r2SCAN+rVV10 run on hydrogen-passivated silicon (110) surface outside the reaction site, reaction GeH3C4H9(g) → GeH2C4H9* + H* (dissociative adsorption) at two bonded surface atoms (bare Si and bare Si), slab model with a 1.25 nm² lateral cell (remark: not checked against measurements) finished: adsorption energy before reaction (negative if bound) = -0.68 eV, ΔE_rxn from the separated reactants to the product, at the most favourable site found = -2.69 eV
ωB97M-V//r2SCAN+rVV10 run on α-cristobalite SiO2(101) with 4.9 single silanols per nm², reaction O-HfCl3* + MeNH2 → O-HfCl2(NHMe)* + HCl (co-reactant's ligand exchange; following O-H* + HfCl4 → O-HfCl3* + HCl; the grafted Hf is bonded to one O and one OH of the surface), 1.63 nm² cell (remark: not checked against measurements) finished: adsorption energy before reaction (negative if bound) = -1.38 eV, reaction energy from separated reactants to separated products = 0.87 eV, ΔE_rxn from the separated reactants to the separated products, at the most favourable site found = 0.76 eV, reaction energy excluding product desorption (separated reactants to adsorbed products) = 0.59 eV, ΔE_des of the gaseous product = 0.29 eV
HSE06-D3(BJ)//r2SCAN+rVV10 run on H-passivated Si₀.₅Ge₀.₅(001)-(2×1) strained to the Si lattice constant (−2.0%), reaction Si2H6(g) + H* → SiH3* + SiH4(g) (exchange with a surface group; the molecule's Si atom gives one of its own H atoms to the leaving group, and takes the surface's) at a surface Si atom, slab model with a 2.36 nm² lateral cell (remark: not checked against measurements; one random arrangement of the alloy) finished: adsorption energy before reaction (negative if bound) = -0.55 eV, reaction energy from separated reactants to separated products = -0.40 eV, reaction energy excluding product desorption (separated reactants to adsorbed products) = -0.62 eV, ΔE_des of the gaseous product = 0.22 eV